{"formula": "a-Al2O3 slab with 7.2 surface OH per nm²", "case": "reaction O-H* + MoO2Cl2 → O-MoO2Cl* + HCl at a full inhibitor layer of butyltrihydroxysilane (bound by Si(nBu)(OH)3 + OH* → SiC4H11O3* + H2O; 3.6 per nm²), less one molecule per cell,, surface cell area 1.11 nm², p = 10 Pa", "xc": "transition-state theory on r2SCAN+rVV10", "remark": "not checked against measurements; one patch of a glass that a learned potential made; the separated products may be too high; the slab has a lower form; with estimated vibrations", "Arrhenius desorption energy E_des of the gaseous product, T = 400 °C [eV]": 0.34, "lg(A/s⁻¹), desorption of the gaseous product, T = 400 °C": 15.1, "decadic logarithm of the rate constant for release of the gaseous product from the surface in s⁻¹ at 400 °C": 12.5}
{"formula": "a-SiO2 slab with 4.1 surface OH per nm²", "case": "reaction [C2H3O2]* + MoF6 → F* + [C2H3O2]MoF5 at a full inhibitor layer of acetic acid (bound by AcOH + OH* → C2H3O2* + H2O; 3.4 per nm²), less one molecule per cell,, surface cell area 1.45 nm², p = 10 Pa", "xc": "transition-state theory on HSE06-D3(BJ)//r2SCAN+rVV10", "remark": "not checked against measurements; one patch of a glass that a learned potential made; the slab has a lower form; with estimated vibrations", "Arrhenius desorption energy E_des of the gaseous product, T = 400 °C [eV]": 0.88, "decadic logarithm of the rate constant for release of the gaseous product from the surface in s⁻¹ at 400 °C": 12.4}
{"formula": "amorphous Si3N4 with 4.3 × 10¹⁴ F/cm² and 4.3 × 10¹⁴ NH/cm²", "case": "reaction N-H* + HfCp(NMe2)3 → N-Hf(C5H5)(NMe2)2* + HNMe2 (HfCp(NMe2)3 = (cyclopentadienyl)tris(dimethylamido)hafnium), surface cell area 1.16 nm², p = 10 Pa", "xc": "transition-state theory on optB88-vdW//r2SCAN+rVV10", "remark": "not checked against measurements; its edge-sharing tetrahedra may be unusually reactive; one patch of a glass that a learned potential made; other bonds change too; the slab has a lower form", "Arrhenius desorption energy E_des of the gaseous product, T = 250 °C [eV]": 0.72, "decadic logarithm of the rate constant for release of the gaseous product from the surface in s⁻¹ at 250 °C": 12.8}
{"formula": "amorphous HfO2 with 6.7 OH per nm²", "case": "reaction O-H* + GeH4 → O-GeH3* + H2, 1.19 nm² cell, gas at 10 Pa", "xc": "transition-state theory on optB88-vdW//r2SCAN+rVV10", "remark": "not checked against measurements; one patch of a glass that a learned potential made", "Arrhenius desorption energy E_des of the gaseous product, T = 250 °C [eV]": 0.01, "decadic logarithm of the rate constant for release of the gaseous product from the surface in s⁻¹ at 250 °C": 12.7}